DFT results

According to WC, tetragonal HfGeO₄ (P-4m2, no. 115) has a mean electron effective mass of 0.23 electron masses.
At the DFT (PBEsol) level, GeSi2N4 (Pm) shows a mean electron effective mass of 0.42 electron masses.
According to SCAN, hexagonal ordered W₀.₅Mo₀.₅Te₂ (P-6m2, no. 187) (+3% (0001) biaxial strain, out-of-plane dimension fixed) has a mean electron effective mass of 0.70 electron masses.
At the PBE+D3(BJ) level, monoclinic WSSe (Cm, no. 8) (biaxial ε∥ = +0.8%, (100) plane) (remark: doubtful) shows a mean electron effective mass of 0.50 electron masses.
At the rev-vdW-DF2 level, monoclinic ordered WSe₀.₂₅Te₁.₇₅ (Pm, no. 6) (remark: doubtful) shows a mean electron effective mass of 0.46 electron masses.
According to DFT (PBEsol), La3YO6 (Pm) (-1.5% biaxial strain in the (001) plane) (remark: doubtful) has a mean electron effective mass of 1.19 electron masses.
According to PBE+D3(BJ), rhombohedral ZrHf₂S₆ (R-3, no. 148) (biaxial ε∥ = +2.25%, (0001) plane) has a mean electron effective mass of 0.71 electron masses.
At the vdW-DF level, hexagonal ordered Mo₀.₅W₀.₅SSe (P-6m2, no. 187) shows a mean electron effective mass of 0.67 electron masses.
According to DFT-LDA, SnSi4C5 (P3m1) has a mean electron effective mass of 0.34 electron masses.
According to DFT (PBE), monoclinic GaCuSiO₄ (Cc, no. 9) (+1% (001) biaxial strain, out-of-plane dimension fixed) has a mean electron effective mass of 1.46 electron masses.
According to DFT (PBEsol), hexagonal TiO₂ (P6₄22, no. 181) (biaxial ε∥ = -1%, (0001) plane) has a mean electron effective mass of 1.16 electron masses. In experiments on unstrained TiO2 (anatase, I41/amd), the electron mass is 1 m_e (approximate).
According to mBJ, scheelite SrWO4 (I41/a) (+3.6% uniaxial strain along [001]) (remark: doubtful) has a mean electron effective mass of 4.31 electron masses.
According to rev-vdW-DF2, Sr2AlBiO6 (Fm-3m) (at 9 GPa) has a mean electron effective mass of 0.22 electron masses.
According to LAK, Mg5S4Se (I-4m2) has a mean electron effective mass of 0.30 electron masses.
According to r2SCAN meta-GGA, rhombohedral GaSc₃O₆ (R3, no. 146) (biaxial ε∥ = -3%, (11-20) plane) has a mean electron effective mass of 1.93 electron masses.
According to r2SCAN meta-GGA, Y3Ga4N7 (C2/m) (remark: doubtful) has a mean electron effective mass of 0.23 electron masses.
At the GLLB-SC level, tetragonal ordered CuGa₀.₅Al₀.₅Se₂ (I-4, no. 82) shows a mean electron effective mass of 0.12 electron masses.
At the r2SCAN meta-GGA level, rhombohedral ordered Mg₀.₂Cd₀.₈O (R3m, no. 160) shows a mean electron effective mass of 0.10 electron masses.
At the revPBE level, rhombohedral AlInO₃ (R3c, no. 161) shows a mean electron effective mass of 0.29 electron masses.
At the r2SCAN+D3(BJ)-ATM level, tetragonal ordered Sr₀.₅Ca₀.₅Zr₀.₅Ti₀.₅O₃ (P-42c, no. 112) (remark: doubtful) shows a mean electron effective mass of 1.26 electron masses.
At the DFT (PBEsol) level, monoclinic GeSi₁₃ (Cm, no. 8) shows a mean electron effective mass of 0.26 electron masses.
According to PBE+D3, monoclinic ordered AlP₀.₅As₀.₂₅Sb₀.₂₅ (Cm, no. 8) (+3% [010] uniaxial strain, lateral dimensions fixed) (remark: doubtful) has a mean electron effective mass of 0.16 electron masses.
According to DFT (PBE), orthorhombic ordered CuIn₀.₅Al₀.₅O₂ (Imm2, no. 44) (biaxial ε∥ = +1%, (100) plane) has a mean electron effective mass of 0.51 electron masses.
According to GLLB-SC, orthorhombic ordered PbS₀.₅Se₀.₅ (Imma, no. 74) has a mean electron effective mass of 0.21 electron masses.